RPBE//r2SCAN+rVV10 gives the reaction O-AlMe2* + iPrOH → O-AlMe(OiPr)* + CH4 (co-reactant's ligand exchange; following O-H* + AlMe3 → O-AlMe2* + CH4; the grafted Al is bonded to one O and one OH of the surface) on α-cristobalite SiO2(101) with 4.9 single silanols per nm² (1.63 nm² cell) (remark: r2SCAN+rVV10 missed its lab check on barriers) an activation barrier (from the adsorbed state) of 0.76 eV, a transition-state energy (relative to the separated reactants) of 0.44 eV and a reverse barrier (from the adsorbed products) of 1.34 eV.